First-principles data

AM05 gives ordered Hf0.5Zr0.5Si2C3 (Cm, #8) (remark: doubtful: it includes the strain energy of another functional's geometry) a formation energy of 0.0 eV per atom.
GGA-PBEsol predicts that ordered Cd0.6Hg0.4Se (Imm2, #44) has a formation energy of -0.4 eV per atom.